Crystal  Space group  Case  lab value  Theory  Remark  Surface formation energy [J m-2]
orthorhombic NbCoAl(100) surface  Pnma, orthorhombic  t_film = 6.0 Å  -  r2SCAN meta-GGA  -  2.56
rhombohedral Sc4Pd2NiZn(11-20) surface  R-3m, rhombohedral  t_film = 9.2 Å  -  PET-OMat-S (machine-learned potential)  -  1.07
cubic MoMn2Ga(110) surface  Fm-3m, cubic  t_film = 4.1 Å  -  MACE-MPA-0 (machine-learned potential)  -  1.98
GaAs  P42/mnm  (100) surface, 6.9 Å film  GaAs (F-43m): surface energy = 0.87 J/m² ((110) face, fracture energy, fracture experiments)  SCAN+rVV10  doubtful: it includes the strain energy of another functional's geometry  0.55